| compound | symmetry | case | method | remark | result |
|---|---|---|---|---|---|
| trigonal TiTl2LiCl6 (10-10) surface | P-3m1, no. 164 | 17.8 Å film | hybrid DFT (HSE06) | - | calculated band gap E_g 2.6 eV |
| orthorhombic AlZr3C | Cmcm, no. 63 | Na on the Zr site (Na(Zr)) (15-fold site), 1 in 18 | DFT (r2SCAN) | - | substitution energy E_sub 3.2 eV |
| hexagonal ScRbTe2 | P63/mmc, no. 194 | - | hybrid DFT (HSE06) | - | calculated lowest direct band-gap energy E_dir 2.307 eV; directionally averaged hole effective mass (harmonic mean) 0.355 m_0 |
| triclinic AgSe2O5 | P-1, no. 2 | neutral Cu interstitial (Cu(i)), 32-atom cell, from the pure elements | TM | doubtful: it includes the strain energy of another functional's geometry | defect formation enthalpy ΔH_f -0.2 eV |
| In5Al3Sb8 | Amm2 | As substituting for Sb (site 4 of 6), 1 in 16 | B3PW91 | - | calculated widest gap in the density of states around E_F 1.125 eV; calculated gap between the highest occupied and lowest unoccupied levels 1.125 eV |
| tetragonal SnZn2Se4 | P-42m, no. 111 | neutral missing Sn atom (V(Sn)), 28-atom cell, from the pure elements | DFT (PBEsol) | - | defect formation enthalpy ΔH_f 2.4 eV |
| tetragonal GaRu5Zr4 | P4/mmm, no. 123 | neutral antisite Zr on the Ru sublattice (Zr(Ru)) (site 1 of 3), 40-atom cell | DFT (r2SCAN) | - | DOS within ~0.4 eV of E_F 0.444 states/eV per atom |
| orthorhombic Ag3PSe4 | Pmn21, no. 31 | Sn on the Ag site (Sn(Ag)) (site 1 of 2), 1 in 12 | PET-OMat-S (machine-learned potential) | - | substitution energy E_sub -0.1 eV |
| monoclinic V2Ti2C3 (0 1 0) surface | C2/m, no. 12 | 4.5 Å film | hybrid DFT (HSE06) | doubtful: it includes the strain energy of another functional's geometry | γ_surf 3.6 J/m2 |
| orthorhombic Cu2GeS2Te (1 0 0) surface | Imm2, no. 44 | 3.9 Å film | hybrid DFT (HSE06) | doubtful: it includes the strain energy of another functional's geometry | γ_surf 0.3 J/m2 |
| Fr2KCdF6 | I4/m | Br substituting for F (site 1 of 2), 1 in 18 | r²SCAN+D3(BJ)-ATM | doubtful: the average over energy may be far from the value at the Fermi level itself, and can even change the other way | DOS within ~0.4 eV of E_F 0.646 states/eV per atom |
| tetragonal Pt8Ta | I4/mmm, no. 139 | - | PET-MAD-S 1.6 (machine-learned potential) | - | volume per atom 15 Å³/atom |
| rhombohedral LaBaTe2 | R-3m, no. 166 | - | DFT (r2SCAN) | - | volume per atom 38 Å³/atom |
| orthorhombic GaAlPd5Mg | Fmm2, no. 42 | - | SG4 | - | calculated band gap E_g 0.0 eV |
| CsHg2TlTe2Se2 | C2 | - | DFT (r2SCAN) | - | average nearest-neighbor distance around Te (CN = 2) 2.765 Å; average nearest-neighbor distance around Se (CN = 2) 2.591 Å |
| monoclinic Sn2CdPbTe4 (0 1 0) surface | C2/m, no. 12 | 4.4 Å film | r²SCAN+rVV10 | - | calculated lowest direct band-gap energy E_dir 1.200 eV |